We ran MACE-MPA-0 (machine-learned potential) on tetragonal tin lead germanide (SnPbGe2) (P-4m2) and found that its elastic constant C44 is 19.22 GPa.

We ran PET-OMat-S (machine-learned potential) on hexagonal ordered Hf0.5Zr0.5AuAl (P-62m) and found that its elastic constant C44 is 86.34 GPa, its Poisson's ratio (Hill average) is 0.307, its longitudinal speed of sound in a polycrystal is 4.404 km/s, its transverse speed of sound in a polycrystal is 2.325 km/s and its elastic Debye temperature is 292.0 K.

We ran MACE-MPA-0 (machine-learned potential) on tetragonal lanthanum scandium titanium oxide (La2ScTiO6) (P4/mmm) and found that its elastic constant C44 is 75.31 GPa, its Poisson's ratio (Hill average) is 0.293, its longitudinal speed of sound in a polycrystal is 7.001 km/s, its transverse speed of sound in a polycrystal is 3.788 km/s and its elastic Debye temperature is 537.7 K.

We ran PET-OMat-S (machine-learned potential) on YAl7N8 (P4/mmm) and found that its elastic constant C44 is 212.7 GPa.

When hexagonal intermetallic PrAuCd (P6_3/mmc) is calculated with PET-OMat-S (machine-learned potential), the elastic constant C44 is 18.65 GPa, the Poisson's ratio (Hill average) is 0.353, the longitudinal speed of sound in a polycrystal is 2.940 km/s, the transverse speed of sound in a polycrystal is 1.401 km/s and the elastic Debye temperature is 161.3 K.

When rhombohedral intermetallic Ni3Ru (R-3m) is calculated with PET-OMat-S (machine-learned potential), the elastic constant C44 is 95.11 GPa, the Poisson's ratio (Hill average) is 0.298, the longitudinal speed of sound in a polycrystal is 5.996 km/s, the transverse speed of sound in a polycrystal is 3.216 km/s and the elastic Debye temperature is 470.8 K.

We ran PET-MAD-S 1.6 (machine-learned potential) on trigonal ordered Sc1.5Al0.5YN3 (P3m1) and found that its elastic constant C44 is 115.4 GPa and its Poisson's ratio (Hill average) is 0.322.

We ran PET-OMAD-S (machine-learned potential) on Sc2Ga2AlN5 (I-4m2) and found that its elastic constant C44 is 73.28 GPa.